Formula; Symmetry; Functional; Remark; ΔE_mix vs. Fd-3m Ni2AgTe4 and Fd-3m Ni2CuTe4 [meV atom⁻¹]
Ni4CuAgTe8; #216; DFT-PBE; doubtful: it includes the strain energy of another functional's geometry; 5.323